First-principles data

At the r2SCAN+D3(BJ) level, As substituting for O (2-fold site) in PdHgRh2O6 (space group Cmmm) (1 in 18) shows a substitutional energy of 2.62 eV.
At the vdW-DF2 level, a P-on-S substitution in Ga₂SSeTe (space group Cm) (substitution level 1/6) shows a substitutional energy of 1.21 eV.
At the PET-MAD-S 1.6+D3(BJ) (machine-learned potential) level, a Ta-on-Ti substitution (next to 3 S and 3 Se) in Pt₃S₅Se₅Ti₂ (space group P1) (substitution level 1/4) shows a substitutional energy of 0.95 eV.
According to GGA-PBEsol, a Hg-on-Au substitution (next to 2 Au, 3 In and 4 Sb) in Au₄In₃Sb (space group Pmm2) (substitution level 1/16) has a substitutional energy of 0.39 eV.
According to r2SCAN+SOC, Cu substituting for Au (11-fold site) in Au2Zn3Sn2 (space group P63/mmc) (1 in 12) (remark: doubtful: it includes the strain energy of another functional's geometry) has a substitutional energy of 0.46 eV.
At the r²SCAN level, a Cd-on-Zn substitution in Au₃Zn (space group P6̄m2) (substitution level 1/9) shows a substitutional energy of 0.31 eV.
At the r²SCAN level, an As-on-Ge substitution (next to 1 Si and 3 Sn) in Ge₄SiSn (space group P3m1) (substitution level 1/16) (remark: doubtful) shows a substitutional energy of 0.04 eV.
At the HSE level, a F-on-O substitution (2-fold site) in Ba₅Cr₅O₁₄ (space group P3̄m1) (substitution level 1/14) (remark: not the ground state) shows a substitutional energy of -1.42 eV.
According to r²SCAN, a Zn-on-In substitution in FeHf₆In₂ (space group P6̄2m) (substitution level 1/6) (remark: doubtful) has a substitutional energy of 0.43 eV.
According to r2SCAN+SOC, As substituting for Pt in fluorite-type PtAl2 (space group Fm-3m) (1 in 16) (remark: doubtful) has a substitutional energy of 1.39 eV.
At the GGA-PBEsol level, a Sn-on-Ti substitution in Si₂Ti (space group P3₂12) (substitution level 1/9) shows a substitutional energy of 3.99 eV.
According to GGA-PBEsol, a Ge-on-Nb substitution in WC-type NNb (space group P6̄m2) (substitution level 1/18) has a substitutional energy of 4.49 eV.
According to GGA-PBEsol, a Te-on-I substitution (site 1 of 3) in Be₂CsI₅ (space group C2) (substitution level 1/20) has a substitutional energy of 2.09 eV.
According to DFT-LDA, Au substituting for Cu in Hf4RhCu (space group P4/mmm) (1 in 4) (remark: doubtful: it includes the strain energy of another functional's geometry) has a substitutional energy of -0.89 eV.
At the BEEF-vdW level, an Al-on-Sn substitution (site 1 of 3) in Ba₂CuSn₄Zn₃ (space group C222) (substitution level 1/12) (remark: doubtful: it includes the strain energy of another functional's geometry) shows a substitutional energy of 0.35 eV.
According to vdW-DF3-opt1, a Mo-on-Ta substitution in Pt₂RuTa (space group P4/mmm) (substitution level 1/8) (remark: doubtful: it includes the strain energy of another functional's geometry) has a substitutional energy of 1.87 eV.